Simulation summary

H/Si(100)-(2×1) (1 H per dimer atom, then H → F at 0.8 nm⁻²), recoil ejection of SiF from the surface, T = 0 K, supercell area 1.18 nm², one trajectory following a 8.685 eV outward normal recoil of the whole SiF species, with its Si atom 1.51 Å deeper than the topmost atom and 3 Si–Si bonds to the surface
functional: r2SCAN molecular dynamics
largest force drawing SiF back toward the surface: 4.69 eV/Å
Δz of SiF at F_max: 1.19 Å
ejection angle from the surface normal as the SiF clears the surface: 48 deg
surface-parallel component of the SiF translational energy at escape: 0.57 eV
internal kinetic energy of SiF at the moment of escape: 0.05 eV
slab kinetic energy as SiF clears the surface: 0.72 eV